Calculated properties

PBE run on NaVO2S (P4/mmm) finished: mean atomic volume = 13.6 Å³ per atom